{"formula": "free-standing (-111) slab of monoclinic (P21/c) HfO2 with 6 cation layers", "case": "Y-doped in the top cation layer, 2 Y on Hf sites and 1 oxygen vacancy per 44 Å², unpassivated", "xc": "r²SCAN+rVV10", "remark": "not checked against measurements", "average bond-vector distortion on doping, cation layer 1 counted from the dopant side [Å]": 0.45, "average bond-vector distortion on doping, cation layer 2 counted from the dopant side [Å]": 0.08, "average bond-vector distortion on doping, cation layer 3 counted from the dopant side [Å]": 0.02, "average bond-vector distortion on doping, cation layer 4 counted from the dopant side [Å]": 0.01, "average bond-vector distortion on doping, cation layer 5 counted from the dopant side [Å]": 0.00, "average bond-vector distortion on doping, cation layer 6 counted from the dopant side [Å]": 0.01}
{"formula": "free-standing rock-salt (Fm-3m) MgO(100) slab with 7 cation layers", "case": "3×3 cell with bare faces: 1 Ca substituted for Mg, 79 Å² cell, dopant layer = 2nd cation layer from the surface", "xc": "r²SCAN+rVV10", "remark": "not checked against measurements", "average bond-vector distortion on doping, cation layer 1 counted from the dopant side [Å]": 0.04, "average bond-vector distortion on doping, cation layer 2 counted from the dopant side [Å]": 0.05, "average bond-vector distortion on doping, cation layer 3 counted from the dopant side [Å]": 0.02, "average bond-vector distortion on doping, cation layer 4 counted from the dopant side [Å]": 0.01, "average bond-vector distortion on doping, cation layer 5 counted from the dopant side [Å]": 0.00, "average bond-vector distortion on doping, cation layer 6 counted from the dopant side [Å]": 0.00}
{"formula": "a free-standing (101) film of 6 cation layers cut from tetragonal (P42/nmc) Hf0.5Zr0.5O2", "case": "indexed on a 3.6 × 3.6 × 5.2 Å cell, Hf and Zr in alternate planes, bare, doped with 2 Lu for Hf and 1 O vacancy per 45 Å² cell, dopants in the middle layers", "xc": "r²SCAN+rVV10", "remark": "not checked against measurements; the doped film is only metastable", "mean Δ bond vector, doped vs undoped, cation layer 1 from the surface, symmetrized over both faces [Å]": 0.19, "mean Δ bond vector, doped vs undoped, cation layer 2 from the surface, symmetrized over both faces [Å]": 0.27, "mean Δ bond vector, doped vs undoped, cation layer 3 from the surface, symmetrized over both faces [Å]": 0.21}
{"formula": "free-standing (-111) slab of monoclinic (P21/c) ZrO2 with 6 cation layers", "case": "2×1 cell with bare faces: 2 Al substituted for Zr, 1 V_O, 89 Å² cell, dopant layer = 2nd cation layer from the surface", "xc": "r²SCAN+rVV10", "remark": "not checked against measurements", "average bond-vector distortion on doping, cation layer 1 counted from the dopant side [Å]": 0.23, "average bond-vector distortion on doping, cation layer 2 counted from the dopant side [Å]": 0.31, "average bond-vector distortion on doping, cation layer 3 counted from the dopant side [Å]": 0.10, "average bond-vector distortion on doping, cation layer 4 counted from the dopant side [Å]": 0.03, "average bond-vector distortion on doping, cation layer 5 counted from the dopant side [Å]": 0.01, "average bond-vector distortion on doping, cation layer 6 counted from the dopant side [Å]": 0.00}
{"formula": "free-standing (111) slab of monoclinic (P21/c) HfO2 with 6 cation layers", "case": "2 substitutional Gd (Hf site, central layers) and 1 V_O per 49 Å² supercell, clean slab", "xc": "r²SCAN+rVV10", "remark": "not checked against measurements", "mean Δ bond vector, doped vs undoped, cation layer 1 from the surface, symmetrized over both faces [Å]": 0.05, "mean Δ bond vector, doped vs undoped, cation layer 2 from the surface, symmetrized over both faces [Å]": 0.10, "mean Δ bond vector, doped vs undoped, cation layer 3 from the surface, symmetrized over both faces [Å]": 0.30}
{"formula": "(100)-oriented freestanding β-Ga2O3 (C2/m) film 6 cation layers thick", "case": "indexed on a 12.2 × 3.0 × 5.8 Å cell, 2×1 cell, bare, doped with 1 Si for Ga and 1 N for O per 35 Å² cell, dopants in the middle layers", "xc": "r²SCAN+rVV10", "remark": "not checked against measurements", "mean Δ bond vector, doped vs undoped, cation layer 1 from the surface, symmetrized over both faces [Å]": 0.01, "mean Δ bond vector, doped vs undoped, cation layer 2 from the surface, symmetrized over both faces [Å]": 0.03, "mean Δ bond vector, doped vs undoped, cation layer 3 from the surface, symmetrized over both faces [Å]": 0.09}
{"formula": "unsupported 6-cation-layer (111) slab cleaved from ferroelectric o-HfO2 (Pca21)", "case": "polar axis along c, 1×2 cell of 90 Å² with 2 Al on Hf sites in the middle layers, 1 O vacancy, and 2 each of OH⁻ added on the positive face and H⁺ on the negative face", "xc": "r²SCAN+rVV10", "remark": "not checked against measurements", "average change in bond vectors upon doping, cation layer 1 counted from the polarization-positive face [Å]": 0.04, "average change in bond vectors upon doping, cation layer 2 counted from the polarization-positive face [Å]": 0.13, "average change in bond vectors upon doping, cation layer 3 counted from the polarization-positive face [Å]": 0.28, "average change in bond vectors upon doping, cation layer 4 counted from the polarization-positive face [Å]": 0.07, "average change in bond vectors upon doping, cation layer 5 counted from the polarization-positive face [Å]": 0.02, "average change in bond vectors upon doping, cation layer 6 counted from the polarization-positive face [Å]": 0.01}
{"formula": "a free-standing (001) film of 6 cation layers cut from monoclinic (P21/c) Hf0.5Zr0.5O2", "case": "Hf and Zr in alternate planes, 2×1 cell, bare, doped with 1 La for Hf and 1 interstitial H per 53 Å² cell, dopants in the outermost cation layer at the face with the lower vacuum level before doping", "xc": "r²SCAN+rVV10", "remark": "not checked against measurements", "mean Δ bond vector, doped vs undoped, cation layer 1 from the face with the higher undoped vacuum level [Å]": 0.02, "mean Δ bond vector, doped vs undoped, cation layer 2 from the face with the higher undoped vacuum level [Å]": 0.02, "mean Δ bond vector, doped vs undoped, cation layer 3 from the face with the higher undoped vacuum level [Å]": 0.04, "mean Δ bond vector, doped vs undoped, cation layer 4 from the face with the higher undoped vacuum level [Å]": 0.08, "mean Δ bond vector, doped vs undoped, cation layer 5 from the face with the higher undoped vacuum level [Å]": 0.20, "mean Δ bond vector, doped vs undoped, cation layer 6 from the face with the higher undoped vacuum level [Å]": 0.63}
{"formula": "slab model of the tetragonal HfO2 (101) surface (P42/nmc, free-standing, 6 cation layers)", "case": "indices based on a 3.6 × 3.6 × 5.2 Å cell, adsorbate-free, 1 Ce on the Hf sublattice per 45 Å² cell, dopants in the second cation plane from the surface", "xc": "r²SCAN+rVV10", "remark": "not checked against measurements; the doped film is only metastable", "average bond-vector distortion on doping, cation layer 1 counted from the dopant side [Å]": 0.26, "average bond-vector distortion on doping, cation layer 2 counted from the dopant side [Å]": 0.17, "average bond-vector distortion on doping, cation layer 3 counted from the dopant side [Å]": 0.07, "average bond-vector distortion on doping, cation layer 4 counted from the dopant side [Å]": 0.03, "average bond-vector distortion on doping, cation layer 5 counted from the dopant side [Å]": 0.01, "average bond-vector distortion on doping, cation layer 6 counted from the dopant side [Å]": 0.01}
{"formula": "a free-standing (111) film of 6 cation layers cut from polar orthorhombic (Pca21) Hf0.5Zr0.5O2", "case": "polar axis c, Hf and Zr in alternate planes, with 1 × (OH⁻ added on the positive face and H⁺ added on the negative face), doped with 2 Gd for Hf and 1 O vacancy per 45 Å² cell, dopants in the middle layers", "xc": "r²SCAN+rVV10", "remark": "not checked against measurements; the doped film is only metastable", "average change in bond vectors upon doping, cation layer 1 counted from the polarization-positive face [Å]": 0.03, "average change in bond vectors upon doping, cation layer 2 counted from the polarization-positive face [Å]": 0.14, "average change in bond vectors upon doping, cation layer 3 counted from the polarization-positive face [Å]": 0.62, "average change in bond vectors upon doping, cation layer 4 counted from the polarization-positive face [Å]": 0.47, "average change in bond vectors upon doping, cation layer 5 counted from the polarization-positive face [Å]": 0.19, "average change in bond vectors upon doping, cation layer 6 counted from the polarization-positive face [Å]": 0.07}
{"formula": "a free-standing (001) film of 6 cation layers cut from polar orthorhombic (Pca21) ZrO2", "case": "polar axis c, 1×2 cell, with 2 × (OH⁻ added on the positive face and H⁺ added on the negative face), doped with 1 Ce for Zr per 53 Å² cell, dopants in the outermost cation layer at the polarization's negative face", "xc": "r²SCAN+rVV10", "remark": "not checked against measurements", "average change in bond vectors upon doping, cation layer 1 counted from the polarization-positive face [Å]": 0.00, "average change in bond vectors upon doping, cation layer 2 counted from the polarization-positive face [Å]": 0.01, "average change in bond vectors upon doping, cation layer 3 counted from the polarization-positive face [Å]": 0.02, "average change in bond vectors upon doping, cation layer 4 counted from the polarization-positive face [Å]": 0.05, "average change in bond vectors upon doping, cation layer 5 counted from the polarization-positive face [Å]": 0.21, "average change in bond vectors upon doping, cation layer 6 counted from the polarization-positive face [Å]": 0.33}
{"formula": "free-standing (-111) slab of monoclinic (P21/c) ZrO2 with 6 cation layers", "case": "2×1 supercell, non-passivated, 2 Y_Zr and 1 V_O in each 89 Å² cell, dopants placed in the interior (middle) layers", "xc": "r²SCAN+rVV10", "remark": "not checked against measurements", "mean Δ bond vector, doped vs undoped, cation layer 1 from the surface, symmetrized over both faces [Å]": 0.03, "mean Δ bond vector, doped vs undoped, cation layer 2 from the surface, symmetrized over both faces [Å]": 0.06, "mean Δ bond vector, doped vs undoped, cation layer 3 from the surface, symmetrized over both faces [Å]": 0.15}
{"formula": "unsupported 6-cation-layer (100) slab cleaved from ferroelectric o-HfO2 (Pca21)", "case": "polar axis along c, 1×2 supercell, clean surfaces, 2 Nd substituting for Hf in the outermost cation layer, 1 O vacancy, both per 51 Å² supercell", "xc": "r²SCAN+rVV10", "remark": "not checked against measurements; the doped film is only metastable; includes a lasting rearrangement of the host", "average bond-vector distortion on doping, cation layer 1 counted from the dopant side [Å]": 0.86, "average bond-vector distortion on doping, cation layer 2 counted from the dopant side [Å]": 0.24, "average bond-vector distortion on doping, cation layer 3 counted from the dopant side [Å]": 0.08, "average bond-vector distortion on doping, cation layer 4 counted from the dopant side [Å]": 0.03, "average bond-vector distortion on doping, cation layer 5 counted from the dopant side [Å]": 0.01, "average bond-vector distortion on doping, cation layer 6 counted from the dopant side [Å]": 0.01}
{"formula": "(0001)-cut slab of B4 (wurtzite, P63mc) GaN with 7 cationic layers and vacuum on both sides", "case": "2×2 lateral cell, 3 adsorbed OH⁻ on the positive polar face and 3 H⁺ on the negative one, 1 In on Ga sites per 35 Å² in the first cation layer of the negative face", "xc": "r²SCAN+rVV10", "remark": "not checked against measurements", "average change in bond vectors upon doping, cation layer 1 counted from the polarization-positive face [Å]": 0.00, "average change in bond vectors upon doping, cation layer 2 counted from the polarization-positive face [Å]": 0.00, "average change in bond vectors upon doping, cation layer 3 counted from the polarization-positive face [Å]": 0.00, "average change in bond vectors upon doping, cation layer 4 counted from the polarization-positive face [Å]": 0.00, "average change in bond vectors upon doping, cation layer 5 counted from the polarization-positive face [Å]": 0.01, "average change in bond vectors upon doping, cation layer 6 counted from the polarization-positive face [Å]": 0.03}
{"formula": "free-standing (-111) slab of monoclinic (P21/c) ZrO2 with 6 cation layers", "case": "no adsorbates, 1 Ge_Zr per 44 Å² supercell, dopants in the second cation plane", "xc": "r²SCAN+rVV10", "remark": "not checked against measurements", "average bond-vector distortion on doping, cation layer 1 counted from the dopant side [Å]": 0.12, "average bond-vector distortion on doping, cation layer 2 counted from the dopant side [Å]": 0.25, "average bond-vector distortion on doping, cation layer 3 counted from the dopant side [Å]": 0.12, "average bond-vector distortion on doping, cation layer 4 counted from the dopant side [Å]": 0.06, "average bond-vector distortion on doping, cation layer 5 counted from the dopant side [Å]": 0.03, "average bond-vector distortion on doping, cation layer 6 counted from the dopant side [Å]": 0.02}
{"formula": "free-standing (001) slab of monoclinic (P21/c) ZrO2 with 6 cation layers", "case": "2 × 1 lateral supercell, no passivation, N_O ×2 and V_O ×1 per 54 Å² cell, dopants in the second cation plane", "xc": "r²SCAN+rVV10", "remark": "not checked against measurements; includes a move of the O vacancy to the surface", "average bond-vector distortion on doping, cation layer 1 counted from the dopant side [Å]": 0.42, "average bond-vector distortion on doping, cation layer 2 counted from the dopant side [Å]": 0.24, "average bond-vector distortion on doping, cation layer 3 counted from the dopant side [Å]": 0.07, "average bond-vector distortion on doping, cation layer 4 counted from the dopant side [Å]": 0.03, "average bond-vector distortion on doping, cation layer 5 counted from the dopant side [Å]": 0.02, "average bond-vector distortion on doping, cation layer 6 counted from the dopant side [Å]": 0.01}